We ran HSE06 on a Ga–vacancy defect pair (Ga$_{Al}$–V$_{Al}$) in α-aluminium oxide (charge -2, spin 1/2, about C1 symmetry, nucleus: Al with 6 O at 1.83 to 2.00 Å, 2.0 Å from the atom with the most spin) (remark: the isotropic part lacks core polarization) and found that its smallest-magnitude principal value of the ²⁷Al hyperfine tensor is -9.60 MHz, its intermediate-magnitude principal value of the ²⁷Al hyperfine tensor is -12.4 MHz and its principal ²⁷Al hyperfine coupling of largest magnitude is -12.6 MHz.